Within TM, Cs3CdBr5 (space group I4/mcm) is found to have a calculated widest gap in the density of states around EF of 3.281 eV and a calculated occupied-unoccupied gap of 3.281 eV.
Within HSE06, BaNiGe(001) (space group Cmce) (d_slab = 15.4 Å) (remark: doubtful: this k-mesh is coarse for a metal) is found to have a vacuum work function of 3.68 eV.
Within LDA, TiVAs(100) (space group P4/nmm) (d_slab = 10.6 Å) (remark: doubtful: it includes the strain energy of another functional's geometry) is found to have a surface energy of 2.35 J/m^2.
Substitutional Re on the Si site in wurtzite-derived BeSiN2 (substituted fraction x = 1/8) was studied in PBEsol, where its calculated widest gap in the density of states around EF equals 2.153 eV and its calculated occupied-unoccupied gap equals 0.108 eV.